We ran PBEsol on randomly distributed substitutional W on Al sites in CuAl2 in I4/mcm (6.2 per 100 lattice sites, or 9% of the Al sites) and found that its closest W···W contact is 2.41 angstrom, its minimum W–Cu nearest-neighbor distance is 2.59 angstrom, its minimum W–Al nearest-neighbor distance is 2.53 angstrom, its closest Cu···Cu contact is 2.31 angstrom, its minimum Cu–Al nearest-neighbor distance is 2.40 angstrom and its closest Al···Al contact is 2.57 angstrom.